Q: What does HSE give for the Zr-Ni-In compound ZrNi₂In (space group P6₃/mmc, No. 194)?
A: The formation energy is -0.43 eV per atom.

Task: estimate the r²SCAN result for Bi2 In2 O1 S5 (space group P1, No. 1) (biaxial ε∥ = -1.5%, (010) plane).
Answer: static dielectric constant 40.1

Task: estimate the GGA-PBEsol result for CsZnCuSe₂ (cesium zinc copper selenide) (space group Cmme, No. 67).
Answer: hole mass (harmonic mean over directions) 1.028 m_e, shear modulus (Hill average) 11.28 GPa, Young's modulus (Hill average) 29.17 GPa, Poisson's ratio (Hill average) 0.293 and longitudinal speed of sound in a polycrystal 2.701 km/s

Task: estimate the PBEsol+DMFT result for CsNbI₆ (cesium niobium iodide) (space group R3̄m, No. 166).
Answer: largest lasting moment of a d shell in the paramagnet 0.000 μB and largest instantaneous moment of a d shell 1.621 μB

Q: What does r²SCAN give for ScPt2Cu (space group I4/mmm)?
A: The density of states within about 0.2 eV of the Fermi level is 0.324 states/eV per atom and the mean Fermi velocity is 6.606 10⁵ m/s.

Task: estimate the HSE12s+SOC result for the Ca-Ni-Zn-Al compound CaNi₃ZnAl (space group P2/m, No. 10).
Answer: volume 15.0 Å³ per atom

Q: What does HSE give for At3 Ca5 P3 Sr1 (space group Cm, No. 8)?
A: The calculated smallest direct gap is 2.675 eV.

Q: What does optB88-vdW give for the Hf-Pt-Pd compound Hf₂PtPd (space group P4/mmm, No. 123) (remark: doubtful: it includes the strain energy of another functional's geometry)?
A: The formation energy is -0.83 eV per atom.

Q: What does mBEEF give for Ba (space group Im-3m) (+3% biaxial strain in the (001) plane, other dimensions held)?
A: The density of states within about 0.2 eV of the Fermi level is 1.361 states/eV per atom, the mean Fermi velocity is 3.392 10⁵ m/s, the energy relative to the unstrained cell is 3.939 meV/atom and the mean in-plane stress, positive in tension is 0.461 GPa.

Task: estimate the LDA result for Ti₆Ga₂O (titanium gallium oxide) (space group Fm3̄m, No. 225).
Answer: longitudinal speed of sound in a polycrystal 6.381 km/s, transverse speed of sound in a polycrystal 3.163 km/s and elastic Debye temperature 438.6 K

Task: estimate the rVV10 result for seleninyl difluoride (space group Pca2₁, No. 29) (at 2 gigapascals).
Answer: lowest optical phonon at the zone centre (negative if imaginary) 39.33 cm⁻¹

Q: What does GGA-PBEsol give for Cl3 I3 Lu2 (space group P6̄, No. 174)?
A: The static dielectric constant is 8.2.

Task: estimate the SevenNet-0 (machine-learned potential) result for BaGa2 (space group Fd-3m).
Answer: volume 26.3 Å³ per atom

Task: estimate the LDA result for the Cu-Sc-Sn compound CuScSn (space group P6₃mc, No. 186) (in the unit cell of CuTiSn).
Answer: density of states within about 0.2 eV of the Fermi level 0.508 states/eV per atom

Q: What does r²SCAN give for Mg₂HgZnS₄ (magnesium mercury zinc sulfide) (space group I4̄2m, No. 121)?
A: The static dielectric constant is 9.3.

Task: estimate the PBEsol+D3 result for Br1 Cs1 H2 Sn1 (space group Cm, No. 8).
Answer: formation energy -0.72 eV per atom